First-principles data

Compound & Symmetry & Method & Remark & Energy of mixing from BeHg3S2Te2 and MgHg3S2Te2 in the R3m structure [meV/atom] \\
\hline
Mg2BeHg9S6Te6 & Cm & DFT (LDA) & doubtful: it includes the strain energy of another functional's geometry & -6.305 \\